Simulation summary

HISS run on O vacancy near the monoclinic-HfO2(001)/amorphous-SiO2 interface, 2.2 Å into the amorphous SiO2 from interface 1, total charge 0, reaction: among the atoms of Si-Si + HCl, a step that breaks Si-Si and Cl-H and forms Hf-Cl, Hf-O, Si-Cl, Si-O and Si-H (remark: one path at one site in one model; a more direct path may be much lower; HSE06 and r2SCAN have different tops; r2SCAN's zero-point terms may not suit the hybrids; not checked against measurements) finished: energy of the transition state with respect to the neutral site plus free HCl = 1.01 eV